Simulation summary

formula & symmetry & method & computed energy gap [eV] \\
\hline
BeCdZn₂S₄ & I4̄2m & GLLB-SC & 3.9 \\